First-principles data

| Compound | System | Method | Remark | ΔrH(298 K) [kJ/mol] |
|---|---|---|---|---|
| exchange reaction AlCl₃(g) + AlH(CH₃)₂(g) → AlHCl₂(g) + Al(CH₃)₂Cl(g) | - | CCSD(T)//ωB97X-D3(BJ) | not checked against measurements | -26.3 |
| gas-phase reaction Al(CH3CH(CH2)CH3)2(dmap) → AlH(CH3CH(CH2)CH3)(dmap) + CH3C(CH2)CH3 | dmap: 1-dimethylamino-2-propoxide | RPBE//PBE0-D3(BJ) | the same calculation in ωB97M-V missed its lab check | 50.4 |